Simulation summary

Task: estimate the r²SCAN result for FrP2IO8 (#12).
Answer: electron mass parallel to the b-axis 0.38 m_e and m_e* (12° from [100]) 16 m_e

Task: estimate the r²SCAN result for P-phase sodium niobium oxide (#57).
Answer: electron effective mass along c 0.38 m_e, electron mass parallel to the b-axis 0.94 m_e and electron effective mass along a 0.98 m_e